First-principles data

Calculations on the (0001) surface of wurtzite (P63mc) GaN (with water at a chemical potential of -1.0 eV from a free molecule's energy at 0 K, lowest termination found, mean of both sides, with OH⁻ added on the polarization's positive face and H⁺ added on its negative one) with r2SCAN+rVV10 (remark: not checked against measurements) yield a water coverage of 4.3 H2O per nm². With r2SCAN+rVV10, we obtain for the (010) surface of brookite (Pbca) TiO2 (long axis a, water at μ = -1.0 eV w.r.t. the isolated H2O energy at 0 K, minimum-energy termination found) (remark: not checked against measurements) a water coverage of 4.3 H2O per nm².